{"compound": "BaOsBiO6", "space_group": "No. 149", "system": "neutral interstitial H atom, 27-atom cell, from the pure elements", "method": "AM05", "remark": "doubtful: it includes the strain energy of another functional's geometry", "defect formation energy [eV]": 1.4}
{"compound": "CsAuI4O12", "space_group": "No. 5", "system": "neutral I vacancy (site 2 of 2), 36-atom cell, from the pure elements", "method": "HSE06", "remark": "doubtful: it includes the strain energy of another functional's geometry", "defect formation energy [eV]": 2.6}
{"compound": "Ta3Si2", "space_group": "No. 127", "system": "neutral Ta antisite on the Si site, 30-atom cell, Si-rich", "method": "HSE06", "remark": "doubtful: it includes the strain energy of another functional's geometry", "defect formation energy [eV]": 4.9}
{"compound": "HfZr6N7", "space_group": "No. 12", "system": "neutral Hf antisite on the Zr site (site 3 of 3), 28-atom cell, from the pure elements", "method": "PBEsol", "defect formation energy [eV]": 0.1}
{"compound": "V3Cr5", "space_group": "Im-3m", "system": "neutral V-on-Cr antisite (next to 8 Cr), 32-atom cell, Cr-rich", "method": "PBEsol", "defect formation energy [eV]": 0.1}
{"compound": "In2GaAl4P7", "space_group": "No. 8", "system": "neutral Ga antisite on the Al site (site 3 of 4), 28-atom cell, from the pure elements", "method": "r2SCAN", "defect formation energy [eV]": 0.5}
{"compound": "RuCuZn2", "space_group": "No. 123", "system": "neutral Ru vacancy, 32-atom cell, from the pure elements", "method": "vdW-DF-cx", "remark": "doubtful: it includes the strain energy of another functional's geometry", "defect formation energy [eV]": 1.1}
{"compound": "Ti4AgIn3", "space_group": "No. 139", "system": "neutral In antisite on the Ti site, 32-atom cell, from the pure elements", "method": "r2SCAN", "defect formation energy [eV]": 0.5}
{"compound": "Nb8RhCo2Sb4", "space_group": "No. 121", "system": "neutral Sb vacancy, 30-atom cell, from the pure elements", "method": "HSE06", "remark": "doubtful: it includes the strain energy of another functional's geometry", "defect formation energy [eV]": 2.6}
{"compound": "AgInS2", "space_group": "R3m", "system": "neutral Ag interstitial, 28-atom cell, from the pure elements", "method": "LDA", "remark": "doubtful: it includes the strain energy of another functional's geometry", "defect formation energy [eV]": 0.1}
{"compound": "ordered AlP0.6As0.4", "space_group": "No. 5", "system": "neutral As vacancy, 30-atom cell, from the pure elements", "method": "HSE06", "defect formation energy [eV]": 4.6}
{"compound": "Ca2Pd3Sb2", "space_group": "C2/m", "system": "neutral Pd vacancy (6-fold site), 28-atom cell, from the pure elements", "method": "SevenNet-l3i5 (machine-learned potential)", "defect formation energy [eV]": 1.1}
{"compound": "ordered AgGa0.5Al0.5O2", "space_group": "No. 82", "system": "neutral Ag vacancy (site 2 of 2), 32-atom cell, from the pure elements", "method": "HSE06", "remark": "doubtful: it includes the strain energy of another functional's geometry", "defect formation energy [eV]": 1.8}
{"compound": "ZnIn2S4", "space_group": "P63mc", "system": "neutral S vacancy (next to 3 In and 1 Zn), 42-atom cell, from the pure elements", "method": "PET-OMat-S+D3(BJ) (machine-learned potential)", "defect formation energy [eV]": 2.0}
{"compound": "TiNi5Si", "space_group": "P4/mmm", "system": "neutral Ni-on-Ti antisite, 28-atom cell, from the pure elements", "method": "r2SCAN", "defect formation energy [eV]": 2.3}
{"compound": "ThCdNAs", "space_group": "No. 166", "system": "neutral Cd antisite on the Th site, 32-atom cell, from the pure elements", "method": "SevenNet-l3i5 (machine-learned potential)", "defect formation energy [eV]": 5.7}